Relaxed structures from a DFT study of interstitial Cu at the Te core of the Frank partial of interstitial type in CdTe (F-43m)

They can include metastable forms and reference structures, such as a clean host or a free molecule. Learned potentials proposed many of the starting structures, and made any amorphous part.

The defect in the dipole's cell (Cd312CuTe312, net moment 1 μB), relaxed in r2SCAN:
625
Lattice="24.1519 -24.6526 0.0031 23.9229 24.6526 -0.1369 0 0 18.5481" pbc="T T T"
Cd 41.631 2.271 -0.077
Te 33.54 3.311 -0.071
Cd 28.029 4.219 -0.051
Cd 35.844 5.054 -0.072
Te 19.861 7.132 -0.05
Te 28.039 7.077 -0.086
Cd 22.584 8 -0.07
Te 22.662 10.852 -0.092
Cd 17.399 12.177 -0.067
Cd 25.418 -22.233 0.009
Cd 27.923 -18.447 -0.001
Te 27.925 -15.628 -0.011
Cd 30.627 -14.807 0.015
Cd 22.63 -14.668 -0.019
Te 30.627 -11.983 -0.015
Te 22.626 -11.834 -0.024
Cd 33.394 -11.373 -0.032
Cd 25.299 -10.868 -0.02
Te 33.349 -8.516 -0.03
Te 25.33 -8.026 -0.027
Cd 36.124 -7.964 -0.016
Cd 19.919 -7.164 -0.03
Cd 28.037 -7.132 -0.026
Te 12.215 -5.348 -0.008
Te 36.073 -5.082 0.025
Te 19.938 -4.305 -0.037
Te 28.093 -4.279 -0.025
Cd 14.559 -3.566 0.032
Cd 30.834 -3.446 -0.021
Cd 22.617 -3.321 -0.033
Te 14.32 -0.749 -0.038
Te 30.853 -0.557 0.007
Te 22.61 -0.464 -0.047
Cd 33.576 0.346 -0.018
Cd 25.331 0.445 -0.03
Te 3.893 1.421 0.021
Te 17.014 3.342 0.033
Te 25.308 3.298 -0.045
Cd 19.741 4.25 -0.02
Te 9.037 5.223 -0.031
Te 11.845 8.537 0.012
Cd 14.68 8.757 -0.002
Te 14.622 11.631 -0.034
Cd 16.913 0.342 0.06
Cd 11.787 5.786 0.376
Cd 37.71 1.984 1.043
Cd 40.487 -1.386 2.015
Te 43.104 -2.356 2.118
Te 8.074 1.542 2.093
Cd 39.939 5.767 2.149
Cd 15.947 -7.583 2.247
Te 40.221 -5.819 2.187
Cd 42.973 -5.163 2.172
Te 16.03 -4.732 2.193
Te 10.63 -1.975 2.236
Cd 7.855 -1.257 2.153
Te 40.301 1.396 2.218
Cd 5.381 2.379 2.222
Cd 45.52 2.384 2.163
Cd 32.132 4.269 2.244
Te 37.381 4.508 2.227
Te 23.962 7.069 2.248
Te 32.097 7.172 2.206
Cd 26.664 8.002 2.234
Cd 34.551 8.671 2.152
Te 26.713 10.852 2.21
Te 34.678 11.517 2.168
Cd 21.368 11.86 2.231
Cd 29.377 11.865 2.194
Te 21.401 14.697 2.203
Te 29.412 14.717 2.178
Cd 24.092 15.597 2.192
Cd 31.987 15.918 2.18
Cd 16.069 16.016 2.221
Te 24.099 18.429 2.17
Cd 26.75 19.416 2.182
Cd 24.147 23.223 2.167
Te 24.235 -23.259 2.339
Te 21.388 -19.452 2.303
Cd 24.016 -18.436 2.31
Te 15.994 -16.068 2.302
Te 31.929 -15.816 2.315
Te 23.959 -15.608 2.302
Cd 18.591 -14.896 2.293
Cd 26.625 -14.662 2.312
Te 34.673 -12.381 2.313
Te 18.631 -12.061 2.285
Cd 13.28 -11.773 2.31
Te 26.628 -11.828 2.3
Cd 29.333 -10.963 2.3
Cd 21.25 -10.932 2.29
Te 37.411 -9.061 2.298
Te 13.419 -8.935 2.319
Te 21.293 -8.084 2.286
Te 29.357 -8.123 2.295
Cd 32.107 -7.377 2.283
Cd 23.967 -7.092 2.29
Te 8.099 -5.909 2.309
Cd 10.692 -4.785 2.272
Te 32.135 -4.506 2.298
Te 24.011 -4.242 2.283
Cd 18.558 -3.389 2.297
Cd 26.721 -3.333 2.292
Te 2.868 -2.401 2.342
Te 34.899 -0.881 2.346
Te 18.54 -0.509 2.275
Te 26.745 -0.478 2.288
Cd 29.47 0.42 2.322
Cd 21.228 0.469 2.273
Te 21.172 3.33 2.29
Te 29.436 3.286 2.268
Te 12.885 4.131 2.293
Cd 23.905 4.217 2.277
Cd 15.657 4.586 2.287
Te 5.065 5.192 2.289
Cd 7.74 6.012 2.346
Te 15.844 7.514 2.296
Cd 18.59 8.219 2.271
Te 18.639 11.077 2.251
Cd 13.325 12.724 2.284
Cd 34.917 -3.826 2.359
Cd 10.539 9.441 2.375
Cd 13.133 -0.422 2.482
Cd 37.07 0.007 4.021
Te 39.045 -2.064 4.344
Cd 44.378 -1.427 4.444
Cd 38.897 -4.852 4.508
Te 44.257 1.381 4.461
Te 41.371 5.076 4.476
Te 35.952 7.906 4.472
Cd 30.717 8.094 4.527
Cd 38.48 9.268 4.489
Te 22.683 10.865 4.547
Te 30.752 10.967 4.513
Cd 25.374 11.803 4.53
Cd 33.286 12.299 4.492
Te 25.426 14.647 4.508
Te 17.357 14.987 4.54
Cd 20.103 15.691 4.52
Cd 28.085 15.664 4.498
Te 20.112 18.511 4.489
Te 28.121 18.506 4.485
Cd 22.795 19.402 4.487
Te 22.851 22.23 4.462
Cd 25.6 -22.258 4.602
Te 25.317 -19.434 4.613
Cd 20.064 -18.524 4.617
Cd 27.967 -18.49 4.629
Te 19.988 -15.71 4.613
Te 27.931 -15.662 4.619
Cd 30.624 -14.815 4.616
Cd 22.622 -14.662 4.615
Te 14.683 -12.542 4.625
Te 30.622 -11.989 4.615
Te 22.618 -11.828 4.613
Cd 33.376 -11.327 4.62
Cd 17.239 -11.245 4.608
Cd 25.292 -10.862 4.612
Te 9.489 -9.513 4.623
Te 33.343 -8.484 4.613
Te 17.327 -8.397 4.59
Cd 12.022 -8.174 4.646
Te 25.328 -8.021 4.611
Cd 36.125 -7.959 4.623
Cd 19.918 -7.184 4.608
Cd 28.036 -7.127 4.612
Cd 6.79 -4.961 4.629
Te 19.963 -4.321 4.599
Te 28.091 -4.275 4.614
Cd 14.707 -4.109 4.585
Cd 30.834 -3.448 4.618
Cd 22.638 -3.316 4.605
Cd 4.18 -1.378 4.64
Te 14.866 -1.26 4.593
Te 30.852 -0.559 4.648
Te 22.642 -0.46 4.59
Cd 33.574 0.344 4.623
Cd 25.358 0.448 4.609
Cd 17.2 0.46 4.608
Te 11.865 1.243 4.557
Te 4.112 1.443 4.583
Cd 9.218 2.273 4.59
Cd 41.607 2.277 4.556
Te 25.324 3.302 4.591
Te 33.537 3.309 4.57
Te 16.99 3.381 4.604
Cd 28.042 4.223 4.587
Cd 19.728 4.259 4.597
Cd 35.843 5.048 4.57
Te 9.104 5.073 4.619
Cd 11.975 5.404 4.641
Te 19.88 7.14 4.583
Te 28.043 7.079 4.553
Cd 22.601 8.011 4.568
Te 11.833 8.274 4.62
Cd 14.629 8.729 4.602
Te 14.587 11.6 4.602
Cd 17.367 12.152 4.566
Te 12.118 -5.34 4.656
Te 36.072 -5.077 4.664
Te 6.919 -2.127 4.704
Cd 10.207 -1.223 4.849
Cd 37.707 1.981 5.699
Cd 12.993 -0.505 6.588
Cd 40.483 -1.388 6.662
Te 40.219 -5.824 6.825
Cd 42.971 -5.165 6.811
Te 43.1 -2.358 6.762
Cu 8.146 -1.258 6.827
Cd 45.535 2.386 6.751
Cd 39.94 5.77 6.792
Te 32.098 7.172 6.848
Cd 34.553 8.669 6.797
Te 34.676 11.516 6.816
Cd 29.383 11.881 6.831
Te 21.404 14.698 6.837
Te 29.428 14.734 6.817
Cd 24.095 15.597 6.825
Cd 32.007 15.935 6.796
Te 24.106 18.428 6.8
Cd 26.757 19.417 6.791
Cd 24.139 23.226 6.762
Te 24.25 -23.256 6.874
Te 21.386 -19.452 6.929
Cd 24.014 -18.44 6.916
Te 31.931 -15.813 6.921
Te 23.957 -15.611 6.927
Cd 18.59 -14.896 6.933
Cd 26.621 -14.658 6.921
Te 34.675 -12.402 6.919
Te 18.63 -12.06 6.934
Cd 13.283 -11.788 6.947
Te 26.623 -11.826 6.929
Cd 29.328 -10.963 6.927
Cd 21.249 -10.932 6.934
Te 37.408 -9.069 6.935
Te 21.291 -8.083 6.932
Te 29.354 -8.123 6.931
Cd 32.103 -7.376 6.939
Cd 23.966 -7.09 6.93
Te 8.152 -5.891 6.922
Te 16.084 -4.783 6.946
Te 32.132 -4.506 6.942
Te 24.011 -4.239 6.931
Cd 18.597 -3.394 6.919
Cd 26.722 -3.33 6.935
Te 2.854 -2.402 6.907
Te 18.607 -0.508 6.912
Te 26.744 -0.474 6.94
Cd 21.288 0.479 6.922
Te 40.302 1.394 6.86
Cd 5.41 2.323 6.947
Te 21.188 3.338 6.903
Te 29.437 3.287 6.91
Cd 23.92 4.227 6.906
Cd 32.132 4.269 6.887
Te 37.383 4.51 6.869
Cd 15.657 4.584 6.899
Te 5.095 5.151 6.931
Cd 7.756 6.022 6.892
Te 23.968 7.078 6.891
Te 15.847 7.509 6.908
Cd 26.67 8.012 6.872
Cd 18.593 8.219 6.893
Cd 10.55 9.415 6.88
Te 26.719 10.862 6.85
Te 18.639 11.077 6.881
Cd 21.369 11.861 6.861
Cd 13.324 12.717 6.925
Cd 16.066 16.011 6.858
Te 15.992 -16.065 6.95
Te 13.43 -8.948 6.958
Cd 15.975 -7.634 6.954
Cd 10.693 -4.635 6.984
Cd 34.915 -3.827 7
Te 34.895 -0.882 6.987
Cd 29.469 0.421 6.964
Te 8.055 1.319 6.991
Te 12.899 4.088 6.959
Te 10.608 -1.854 7.53
Cd 37.06 0.014 8.668
Te 6.861 -2.188 8.942
Te 14.679 -0.929 8.893
Cd 11.853 5.697 8.938
Te 39.029 -2.068 8.983
Cd 38.893 -4.858 9.146
Cd 44.401 -1.427 9.076
Te 44.291 1.382 9.07
Te 41.381 5.072 9.11
Te 35.955 7.907 9.117
Cd 38.477 9.279 9.136
Te 30.756 10.978 9.15
Cd 33.285 12.325 9.134
Te 25.418 14.642 9.146
Cd 28.078 15.652 9.137
Te 20.125 18.517 9.124
Te 28.095 18.491 9.112
Cd 22.809 19.411 9.116
Te 22.879 22.239 9.084
Cd 25.457 -22.247 9.203
Te 25.29 -19.421 9.236
Cd 20.07 -18.52 9.249
Cd 27.936 -18.467 9.21
Te 27.925 -15.645 9.234
Cd 30.622 -14.808 9.218
Cd 22.627 -14.666 9.245
Te 30.623 -11.986 9.242
Cd 25.293 -10.863 9.246
Te 33.345 -8.522 9.249
Te 25.325 -8.022 9.25
Cd 28.032 -7.128 9.249
Cd 6.758 -4.989 9.214
Cd 14.64 -3.822 9.175
Cd 4.177 -1.426 9.214
Cd 17.204 0.462 9.199
Te 3.933 1.397 9.17
Cd 41.641 2.274 9.18
Te 25.314 3.304 9.233
Te 33.539 3.309 9.211
Te 17.051 3.381 9.188
Cd 28.035 4.225 9.226
Cd 19.793 4.272 9.223
Cd 35.847 5.047 9.214
Te 9.07 5.18 9.248
Te 19.871 7.148 9.221
Te 28.043 7.082 9.192
Cd 22.597 8.016 9.209
Cd 30.717 8.103 9.166
Te 11.843 8.466 9.236
Cd 14.672 8.736 9.208
Te 22.673 10.866 9.185
Te 14.613 11.61 9.24
Cd 25.367 11.799 9.17
Cd 17.389 12.166 9.199
Te 17.368 14.997 9.177
Cd 20.114 15.698 9.156
Te 19.99 -15.706 9.254
Te 14.674 -12.53 9.279
Te 22.62 -11.831 9.252
Cd 33.39 -11.379 9.253
Cd 17.244 -11.269 9.269
Te 9.488 -9.484 9.259
Te 17.351 -8.421 9.283
Cd 12.034 -8.171 9.273
Cd 36.12 -7.969 9.26
Cd 19.928 -7.172 9.257
Te 12.178 -5.325 9.289
Te 36.068 -5.088 9.3
Te 19.957 -4.309 9.257
Te 28.089 -4.276 9.256
Cd 30.83 -3.445 9.259
Cd 22.637 -3.315 9.254
Te 30.849 -0.556 9.291
Te 22.631 -0.458 9.265
Cd 33.573 0.344 9.265
Cd 25.35 0.451 9.263
Cd 9.112 2.41 9.372
Cd 37.726 1.979 10.344
Te 11.784 2.016 10.975
Cd 40.484 -1.387 11.286
Cd 13.418 -0.441 11.29
Cd 42.971 -5.165 11.442
Te 43.102 -2.357 11.385
Cd 7.941 -1.367 11.382
Cd 45.507 2.379 11.396
Te 12.971 4.505 11.405
Cd 39.949 5.766 11.426
Cd 34.552 8.685 11.434
Cd 32.015 15.997 11.431
Te 24.101 18.425 11.437
Cd 26.755 19.413 11.429
Cd 24.163 23.224 11.394
Te 24.221 -23.258 11.528
Cd 26.622 -14.659 11.55
Te 8.161 -5.821 11.535
Te 40.22 -5.828 11.461
Te 15.991 -4.659 11.526
Te 2.882 -2.405 11.53
Te 7.672 1.427 11.549
Te 40.328 1.398 11.484
Cd 5.042 2.417 11.527
Te 29.434 3.288 11.547
Cd 32.13 4.274 11.524
Cd 15.913 4.527 11.534
Te 37.391 4.509 11.509
Cd 7.689 6.093 11.531
Te 23.96 7.07 11.527
Te 32.1 7.178 11.485
Cd 26.664 8.01 11.51
Cd 18.562 8.19 11.537
Te 26.722 10.861 11.486
Te 18.615 11.048 11.522
Te 34.681 11.535 11.451
Cd 21.348 11.844 11.503
Cd 29.386 11.892 11.467
Te 21.393 14.683 11.477
Te 29.445 14.748 11.451
Cd 24.084 15.591 11.462
Cd 16.062 16.006 11.494
Te 21.383 -19.457 11.564
Te 29.173 -19.424 11.555
Cd 24.008 -18.436 11.555
Te 16.003 -16.069 11.584
Te 31.903 -15.762 11.558
Te 23.958 -15.609 11.562
Cd 18.598 -14.893 11.581
Te 34.678 -12.436 11.576
Te 18.636 -12.057 11.597
Te 26.627 -11.827 11.561
Cd 13.277 -11.738 11.595
Cd 29.332 -10.965 11.56
Cd 21.256 -10.929 11.573
Te 37.406 -9.08 11.572
Te 13.411 -8.894 11.615
Te 21.293 -8.08 11.581
Te 29.357 -8.125 11.564
Cd 15.934 -7.52 11.559
Cd 32.107 -7.383 11.563
Cd 23.969 -7.091 11.574
Cd 10.737 -4.578 11.601
Te 32.134 -4.512 11.575
Te 24.006 -4.241 11.578
Cd 34.914 -3.832 11.635
Cd 18.555 -3.386 11.565
Cd 26.718 -3.333 11.576
Te 10.777 -1.728 11.611
Te 34.897 -0.888 11.624
Te 18.488 -0.497 11.57
Te 26.736 -0.477 11.587
Cd 29.463 0.422 11.606
Cd 21.2 0.464 11.57
Te 21.162 3.328 11.561
Cd 23.902 4.217 11.551
Te 15.791 7.454 11.553
Cd 10.536 9.371 11.608
Cd 13.32 12.706 11.557
Cd 37.067 0.007 13.298
Te 39.049 -2.062 13.621
Cd 44.388 -1.424 13.702
Te 44.284 1.385 13.726
Te 35.958 7.915 13.749
Cd 22.792 19.406 13.749
Te 22.864 22.236 13.7
Cd 38.901 -4.85 13.78
Te 6.788 -2.28 13.807
Te 14.491 -0.954 13.817
Cd 41.632 2.272 13.825
Te 33.542 3.312 13.844
Cd 35.849 5.056 13.847
Te 41.381 5.071 13.75
Te 28.04 7.079 13.827
Cd 22.579 7.999 13.843
Cd 30.713 8.105 13.8
Cd 38.485 9.282 13.763
Te 22.664 10.85 13.82
Te 30.756 10.981 13.784
Cd 25.358 11.784 13.803
Cd 17.35 12.132 13.84
Cd 33.28 12.344 13.762
Te 25.406 14.627 13.78
Te 17.348 14.968 13.813
Cd 28.068 15.624 13.77
Cd 20.092 15.685 13.791
Te 20.11 18.506 13.758
Te 28.073 18.462 13.752
Cd 25.394 -22.247 13.875
Te 25.272 -19.419 13.883
Cd 20.072 -18.531 13.887
Cd 27.909 -18.443 13.882
Te 20.004 -15.718 13.889
Te 27.907 -15.625 13.882
Cd 30.6 -14.79 13.876
Cd 22.637 -14.666 13.886
Te 14.689 -12.525 13.898
Te 30.624 -11.969 13.882
Te 22.63 -11.832 13.888
Cd 33.391 -11.354 13.883
Cd 17.229 -11.189 13.899
Cd 25.304 -10.869 13.885
Te 9.483 -9.462 13.889
Te 33.349 -8.505 13.882
Te 17.297 -8.335 13.906
Cd 12.002 -8.082 13.927
Te 25.336 -8.028 13.886
Cd 36.127 -7.964 13.895
Cd 19.905 -7.162 13.891
Cd 28.042 -7.134 13.887
Cd 6.76 -5.1 13.883
Te 36.076 -5.083 13.936
Te 19.922 -4.298 13.896
Te 28.094 -4.281 13.891
Cd 14.626 -3.798 13.855
Cd 30.834 -3.449 13.893
Cd 22.608 -3.316 13.89
Cd 4.112 -1.408 13.872
Te 30.853 -0.56 13.924
Te 22.584 -0.459 13.899
Cd 33.574 0.346 13.896
Cd 17.055 0.377 13.908
Cd 25.312 0.442 13.896
Te 3.871 1.409 13.872
Cd 8.796 2.302 13.932
Te 16.987 3.345 13.909
Te 25.306 3.297 13.871
Cd 19.747 4.249 13.885
Cd 28.029 4.22 13.862
Te 8.881 5.118 13.88
Cd 11.676 5.342 13.906
Te 19.848 7.128 13.86
Te 11.808 8.223 13.889
Cd 14.605 8.693 13.881
Te 14.573 11.56 13.875
Te 12.108 -5.241 13.964
Te 11.59 1.874 14.077
Cd 11.453 -0.989 14.224
Cd 37.725 1.981 14.965
Cd 40.504 -1.385 15.928
Te 43.124 -2.352 16.032
Cd 24.097 23.228 16.029
Te 40.225 -5.823 16.096
Cd 42.976 -5.159 16.081
Te 40.321 1.397 16.131
Cd 45.497 2.382 16.058
Te 37.392 4.508 16.141
Cd 39.95 5.769 16.065
Te 32.099 7.178 16.116
Cd 26.658 8.002 16.144
Cd 34.549 8.69 16.063
Te 26.716 10.852 16.121
Te 34.674 11.539 16.078
Cd 21.351 11.845 16.137
Cd 29.381 11.879 16.104
Te 21.387 14.683 16.109
Te 29.434 14.733 16.09
Cd 24.077 15.586 16.095
Cd 16.068 16.012 16.13
Cd 32.013 15.96 16.082
Te 24.08 18.419 16.071
Cd 26.734 19.397 16.066
Te 24.209 -23.254 16.22
Te 21.377 -19.455 16.211
Te 29.176 -19.405 16.211
Cd 24 -18.432 16.205
Te 16.001 -16.065 16.217
Te 31.901 -15.733 16.206
Te 23.96 -15.606 16.209
Cd 18.598 -14.896 16.201
Cd 26.624 -14.654 16.215
Te 34.682 -12.424 16.191
Te 18.64 -12.06 16.194
Cd 13.28 -11.753 16.206
Te 26.63 -11.823 16.208
Cd 29.337 -10.97 16.21
Cd 21.258 -10.929 16.205
Te 37.411 -9.072 16.207
Te 13.43 -8.911 16.208
Te 21.294 -8.081 16.2
Te 29.36 -8.129 16.207
Cd 15.912 -7.445 16.227
Cd 32.109 -7.383 16.204
Cd 23.969 -7.095 16.201
Te 8.164 -5.863 16.211
Te 32.136 -4.512 16.211
Te 24.006 -4.244 16.199
Cd 18.513 -3.374 16.209
Cd 26.717 -3.335 16.206
Te 2.806 -2.42 16.16
Cd 8.042 -1.416 16.183
Te 26.736 -0.48 16.206
Cd 29.462 0.421 16.234
Cd 21.144 0.452 16.211
Cd 5.022 2.44 16.215
Te 21.151 3.319 16.202
Te 29.433 3.287 16.181
Cd 23.89 4.208 16.187
Cd 32.129 4.273 16.155
Cd 7.693 6.128 16.218
Te 23.953 7.062 16.159
Te 15.803 7.481 16.205
Cd 18.572 8.199 16.184
Cd 10.537 9.381 16.169
Te 18.618 11.056 16.158
Cd 13.325 12.714 16.199
Te 15.928 -4.587 16.25
Cd 10.685 -4.495 16.314
Cd 34.917 -3.832 16.269
Te 34.896 -0.888 16.256
Te 18.43 -0.493 16.257
Te 7.616 1.385 16.251
Cd 15.86 4.548 16.281
Te 12.933 4.637 16.457
Te 10.741 -1.712 16.751
Te 11.981 2.067 16.976
Cd 37.072 0.006 17.92
Te 39.046 -2.065 18.249
Cd 9.315 2.468 18.187
Cd 38.898 -4.854 18.415
Cd 44.409 -1.427 18.36
Te 44.285 1.383 18.389
Te 41.381 5.07 18.39
Te 35.954 7.911 18.377
Cd 30.714 8.097 18.435
Cd 38.478 9.283 18.396
Te 30.754 10.971 18.422
Cd 25.355 11.777 18.438
Cd 33.281 12.324 18.403
Te 25.391 14.619 18.416
Cd 28.05 15.609 18.403
Cd 20.118 15.704 18.43
Te 28.029 18.442 18.395
Te 20.124 18.523 18.399
Cd 22.807 19.416 18.397
Te 22.89 22.244 18.381
Te 25.28 -19.409 18.528
Cd 20.07 -18.523 18.535
Te 19.994 -15.71 18.524
Te 14.673 -12.527 18.529
Cd 17.236 -11.248 18.508
Te 9.482 -9.488 18.541
Te 17.337 -8.399 18.483
Cd 12.033 -8.177 18.534
Cd 6.717 -5.142 18.52
Te 6.617 -2.329 18.458
Cd 3.977 -1.394 18.502
Te 17.372 15.007 18.451
